Calculations on an arsenic atom occupying a scandium lattice site (site 1 of 2) in rhombohedral ScY3O6 (R-3) (1 of 4 replaced) with HSE06 yield an energy of substitution of 8.08 eV. Calculations on Ni substituting for Rh in RhPtGe (F-43m) (1 in 8) with SevenNet-l3i5 (machine-learned potential) yield an energy of substitution of 0.40 eV. With r2SCAN, we obtain for a selenium atom occupying a tellurium lattice site in tetragonal V3Te2 (I4/mmm) (1 of 10 replaced) (remark: doubtful: it includes the strain energy of another functional's geometry) an energy of substitution of -0.84 eV. With PBEsol, we obtain for a germanium atom occupying an aluminum lattice site (next to 3 Cu and 3 Pt) in trigonal Al6CuNiPt2 (P3m1) (1 of 24 replaced) an energy of substitution of 1.21 eV. With PBEsol, we obtain for an aluminum atom occupying a palladium lattice site in pyrite-type PdN2 (1 of 16 replaced) (remark: doubtful) an energy of substitution of -2.23 eV. Calculations on a ruthenium atom occupying a rhodium lattice site in A15 RhCr3 (1 of 8 replaced) with TPSS (remark: doubtful: it includes the strain energy of another functional's geometry) yield an energy of substitution of 0.02 eV. Calculations on a platinum atom occupying a palladium lattice site (next to 5 Al and 7 Pd) in orthorhombic Al3Pd5 (Pbam) (1 of 20 replaced) with PET-OMat-S (machine-learned potential) yield an energy of substitution of -0.15 eV. With GAM, we obtain for a copper atom occupying a nickel lattice site (next to 1 Pd and 6 Te) in rhombohedral Ni2PdCoTe6 (R3) (1 of 6 replaced) an energy of substitution of 0.40 eV. Calculations on N substituting for O in MgZr3O (Pm-3m) (1 in 8) with SOGGA yield an energy of substitution of 1.22 eV. Calculations on Te substituting for S in TiS (P-6m2) (1 in 27) with PBEsol yield an energy of substitution of 2.98 eV. With HSE06, we obtain for Ga substituting for Si in MgCu2SiS4 (Pmn21) (1 in 4) (remark: doubtful: it includes the strain energy of another functional's geometry) an energy of substitution of 1.05 eV. Calculations on a lead atom occupying a silver lattice site (3-fold site) in cubic Ag4TeO4S (P213) (1 of 16 replaced) with vdW-DF2 (remark: doubtful: it includes the strain energy of another functional's geometry) yield an energy of substitution of -0.81 eV. With r²SCAN+SOC, we obtain for Sb substituting for Bi in Pt5GaBi (P4/mmm) (1 in 4) (remark: doubtful: it includes the strain energy of another functional's geometry) an energy of substitution of -1.01 eV. Calculations on a selenium atom occupying an arsenic lattice site in orthorhombic In4P3As (Pmm2) (1 of 4 replaced) with MACE-MPA-0 (machine-learned potential) yield an energy of substitution of -0.28 eV. With HSE06, we obtain for a tin atom occupying an antimony lattice site in rhombohedral Ca8SrSb6 (R-3) (1 of 12 replaced) (remark: doubtful: it includes the strain energy of another functional's geometry) an energy of substitution of 2.11 eV. With PET-OMat-S (machine-learned potential), we obtain for a gold atom occupying a tantalum lattice site (14-fold site) in tetragonal Ta2Se (P4/nmm) (1 of 16 replaced) (remark: doubtful: it includes the strain energy of another functional's geometry) an energy of substitution of 0.97 eV. Calculations on a calcium atom occupying a magnesium lattice site in tetragonal CuZr4Mg (P4/mmm) (1 of 4 replaced) with HSE06 yield an energy of substitution of 0.91 eV. With r2SCAN, we obtain for Si substituting for Ge in HfTi2GeO8 (Pmm2) (1 in 4) an energy of substitution of -2.69 eV. Calculations on a gallium atom occupying a tin lattice site (site 1 of 2) in monoclinic Sn3Ca2O8 (C2/m) (1 of 6 replaced) with HSE06 yield an energy of substitution of 2.20 eV. Calculations on Au substituting for Rh (site 1 of 2) in Ti6Rh7Al16 (Fm-3m) (1 in 7) with HSE06 yield an energy of substitution of 1.27 eV. Calculations on a rhodium atom occupying a cobalt lattice site (11-fold site) in hexagonal Co6CaAs4 (P-6m2) (1 of 18 replaced) with rev-vdW-DF2 (remark: doubtful: it includes the strain energy of another functional's geometry) yield an energy of substitution of -0.33 eV. With AM05, we obtain for As substituting for Ge (next to 6 Os and 3 Sc) in ScOsGe (P-62m) (1 in 9) (remark: doubtful: it includes the strain energy of another functional's geometry) an energy of substitution of 0.22 eV. Calculations on Sc substituting for La in BaLaAl2O6 (Fm-3m) (1 in 4) with HSE06 yield an energy of substitution of 1.73 eV. With MS-PBEl, we obtain for a lutetium atom occupying a scandium lattice site in rhombohedral AlMn3Sc2 (R-3m) (1 of 8 replaced) (remark: doubtful: it includes the strain energy of another functional's geometry) an energy of substitution of 0.33 eV. Calculations on Zn substituting for Au (site 4 of 4) in Ba2Au5As3 (C222) (1 in 15) with r2SCAN (remark: doubtful: it includes the strain energy of another functional's geometry) yield an energy of substitution of 0.03 eV. Calculations on an antimony atom occupying a tellurium lattice site (site 3 of 4) in trigonal ZnCd2SeTe2 (P3m1) (1 of 16 replaced) with TM (remark: doubtful: it includes the strain energy of another functional's geometry) yield an energy of substitution of 1.39 eV. With r²SCAN+rVV10, we obtain for Fe substituting for Ru in MgRuIn2 (Cmcm) (1 in 6) an energy of substitution of 0.82 eV. Calculations on a scandium atom occupying a magnesium lattice site in orthorhombic MgB4 (Pnma) (1 of 8 replaced) with PBEsol yield an energy of substitution of -0.89 eV. With HSE06, we obtain for Sn substituting for Al in ScCu4Al (F-43m) (1 in 4) an energy of substitution of 0.11 eV. With PET-MAD-S 1.6 (machine-learned potential), we obtain for a silver atom occupying a copper lattice site (site 3 of 3) in monoclinic Cu9Hf2Sc (C2/m) (1 of 27 replaced) an energy of substitution of 0.60 eV. Calculations on an indium atom occupying an aluminum lattice site in rhombohedral AlPd6Ba2As (R-3m) (1 of 4 replaced) with vdW-DF2 (remark: doubtful: it includes the strain energy of another functional's geometry) yield an energy of substitution of 1.26 eV. With HSE06, we obtain for a lithium atom occupying a silver lattice site in trigonal Ga4Zn7Ag (P-3m1) (1 of 4 replaced) an energy of substitution of -0.38 eV.